Simulation summary

Compound	Case	Functional	Remark	Ga 1s XPS binding energy shift from the all-Ga average (initial-state approximation, mean of the 17 sites coordinated to 4 O) [eV]	Ga 1s XPS binding energy shift from the all-Ga average (initial-state approximation, mean of the 6 sites coordinated to 5 O) [eV]
melt-quenched amorphous InGaZnO4 (quench rate 270 K/ps)	24 Ga atoms, quenched sample no. 8, free of defects	r2SCAN	not checked against measurements; a learned potential made the glass	0.05	-0.06